Simulation summary

Task: estimate the r2SCAN+rVV10 result for KCa11Sb6 in P4/nmm.
Answer: density 3.49 g/cm³, energy above competing phases 42 meV/atom and cohesive energy 3.36 eV/atom

Task: estimate the RPBE result for the (0 0 1) face of Co₃B in I4/mcm, tetragonal (slab: large).
Answer: adsorption energy of N by RPBE -0.71 eV, adsorption energy of O by RPBE -0.46 eV and adsorption energy of N less that of O by RPBE -0.25 eV

Q: What does derived from HSE06, and from the study of doping limits (r2SCAN+rVV10, against HSE06's band edges) give for CsTaW₆S₁₄ in P6̄, hexagonal?
A: The span between the two doping limits is -0.06 eV.

Task: estimate the DFT (r2SCAN) result for the (112̄3) face of Y₂RuIr₃ in R3̄m, rhombohedral.
Answer: work function 3.90 eV

Q: What does DFT (r2SCAN) give for the (0001) face of Zr₃Tl₂B₄ in P6̄m2, hexagonal?
A: The surface energy is 0.44 J/m2.

Task: estimate the r2SCAN+rVV10 result for AuScS2 in R-3m.
Answer: density 5.68 g/cm³ and cohesive energy 4.89 eV/atom

Q: What does DFT (r2SCAN) give for YPaAs₂ in P4/nmm, tetragonal?
A: The shear modulus is 58 GPa and the Young's modulus is 145 GPa.

Q: What does r2SCAN+rVV10 give for CuInTeS in Cc?
A: The binding energy of a hydrogen-like donor is 5.8 meV, the orbital radius of a hydrogen-like donor is 91.2 Å and the static permittivity that screens a point charge is 13.5.